SnGe11 (space group P-4m2, #115), neutral Ge vacancy (VGe) (site 4 of 6), supercell of 24 atoms by HSE06 → theoretical HOMO-LUMO gap 0.000 eV
Ge6SSe4Te (space group P1, #1), neutral Se vacancy (VSe) (site 2 of 4), 24-atom supercell, referenced to the pure elements by HSE06 (remark: doubtful: it includes the strain energy of another functional's geometry) → energy of formation 1.89 eV
BeZnCd2SeTe3 (space group Cm, #8) by HISS → volume per atom 28.3 Å3/atom
CrCoPt2 (space group P4/mmm, #123) by PBEsol (remark: doubtful) → DOS near EF (about ±0.4 eV) 1.067 states/eV per atom, spin polarization around the Fermi energy 77.07 %, maximum spin magnetic moment on a single atom 2.575 μ_B
ruthenium monoboride (space group I4_1md, #109), (110) surface, 7.0 Å thick by r2SCAN+rVV10 (remark: doubtful: it includes the strain energy of another functional's geometry) → surface energy σ 3.16 J/m²
CdGa2HfO6 (space group P-3m1, #164), (10-10) surface, 11.9 Å thick by HSE06 → surface energy σ 0.25 J/m²
ordered Mg0.25Zn0.75Se0.25Te0.75 (space group Pmm2, #25) by r2SCAN → theoretical Eg 1.89 eV
ordered In0.5Al0.5As0.25Sb0.75 (space group P1, #1), (010) surface, 6.6 Å thick by PET-OMAD-S+D3(BJ) (machine-learned potential) → surface energy σ 0.76 J/m²